When the point defect Al_Cd in rhombohedral CdHg2Zn2S5 in R3m (sublattice concentration 1/4) is calculated with DFT (r2SCAN), the lattice constant a is 3.973 Å, the lattice constant c is 50.40 Å, the mean distance from the doped site to its 4 nearest neighbours is 2.279 Å and the change in volume per atom is -0.990 %. Experiment gives YSe (Fm-3m) a = 5.71 Å (rock-salt). We ran DFT (r2SCAN) on rock-salt yttrium monoselenide in Fm-3m and found that its lattice constant a is 5.759 Å, its density is 5.837 g/cm³, its mean distance to the nearest neighbour is 2.880 Å and its shortest distance between two atoms is 2.880 Å. We ran DFT (r2SCAN) on the point defect Bi_Te (site 1 of 6) in triclinic Sc2Te3 (scandium sesquitelluride) in P-1 (sublattice concentration 1/24) and found that its lattice constant a is 7.166 Å, its lattice constant b is 7.175 Å, its lattice constant c is 13.83 Å, its mean distance from the doped site to its 4 nearest neighbours is 2.963 Å and its change in volume per atom is -0.249 %. We ran DFT (PBEsol) on the point defect Ga_Al in cubic Fe2CoAl in F-43m (sublattice concentration 1/8) and found that its lattice constant a is 5.628 Å, its mean distance from the doped site to its 8 nearest neighbours is 2.439 Å and its change in volume per atom is 0.081 %.